Within GW (G₀W₀@r²SCAN), Ba4N2Se (#63) is found to have a calculated minimum direct energy gap of 0.520 eV. Ca5TeSe4 (#71) (under 0.5 GPa) was studied in DFT-HSE06, where its calculated minimum direct energy gap equals 2.760 eV. AgLaRb2I6 (#164) was studied in DSH, where its calculated minimum direct energy gap equals 4.732 eV. gamma-tungsten trioxide (under 5 GPa) was studied in DFT-HSE06, where its calculated minimum direct energy gap equals 3.302 eV. Experimentally, WO3 (P21/c) at ambient pressure has a smallest direct gap of 3.5 eV (direct optical gap, photoelectrochemical). BaScGeF (P4/nmm) (+2% biaxial strain in the (110) plane) was studied in WC, where its calculated minimum direct energy gap equals 0.561 eV. Within DFT-HSE06, Cu2ZnSnS4 (P-42m) is found to have a calculated minimum direct energy gap of 1.050 eV. Within DFT-HSE06, Cs2K3NaH4F2 (C2) is found to have a calculated minimum direct energy gap of 4.291 eV. Ni3Ti2ZrSi3 (#156) (biaxially strained by +3% in the (0001) plane, cell otherwise fixed) was studied in GW (G₀W₀@r²SCAN), where its calculated minimum direct energy gap equals 1.455 eV. HgCd2Mg2SeTe4 (#8) was studied in DFT-HSE06, where its calculated minimum direct energy gap equals 1.591 eV. Within HLE17, ZrMgN2 (#166) is found to have a calculated minimum direct energy gap of 2.438 eV. Within r²SCANh, Sn2Si3Ge5 (R3m) (+1.5% shear strain between [0001] and [1-100]) is found to have a calculated minimum direct energy gap of 0.497 eV, an energy difference ΔE with respect to the unstrained lattice of 0.782 meV per atom and a shear stress τ of 0.692 GPa. Within HISS, Ga5P3Sb2 (#160) is found to have a calculated minimum direct energy gap of 0.748 eV and a hole conductivity effective mass (directional harmonic mean) of 0.181 m_e.